DFT results

Zn2GaAl3O8 (R-3m), -1.2% biaxial strain in the (0001) plane; PET-MAD-S 1.6 (machine-learned potential); energy relative to the unstrained cell 3.583 meV/atom; mean in-plane stress, positive in tension -5.040 GPa